Hf3N4 in #166 by DFT (r2SCAN) (remark: without LO-TO splitting) → highest Γ-point phonon frequency 722 cm⁻¹
CrO in P42/mmc by SevenNet-0 (machine-learned potential) (remark: not the ground state; without LO-TO splitting) → highest Γ-point phonon frequency 498 cm⁻¹
Au3PS4 in #31 by MACE-MPA-0 (machine-learned potential) (remark: doubtful: it relaxed to a cell whose proportions differ from the given one's by over 8%; without LO-TO splitting) → highest Γ-point phonon frequency 506 cm⁻¹
W2NiAl3 in #166, uniaxial strain ∥ [0001]: -4.5% by DFT (PBEsol) (remark: without LO-TO splitting) → highest Γ-point phonon frequency 590 cm⁻¹
ZnThBr6 in #12 by HSE06+D3(BJ) (remark: without LO-TO splitting) → highest Γ-point phonon frequency 202 cm⁻¹
Ti3Si4C7 in #160 by hybrid DFT (HSE06) (remark: without LO-TO splitting) → highest Γ-point phonon frequency 891 cm⁻¹
CaAl2Se4 in #97 by DFT (r2SCAN) (remark: without LO-TO splitting) → highest Γ-point phonon frequency 428 cm⁻¹
NbW4 in #87 by DFT (r2SCAN) (remark: without LO-TO splitting) → highest Γ-point phonon frequency 261 cm⁻¹